DFT results

Within r2SCAN, TaRhP (space group Pnma) is found to have a DOS near E$_F$ (about ±0.4 eV) of 0.541 states/eV per atom.
Within r²SCAN+SOC, tetragonal Au1 Ca2 N1 Pt1 (space group P4/mmm) is found to have a DOS near E$_F$ (about ±0.4 eV) of 0.401 states/eV per atom.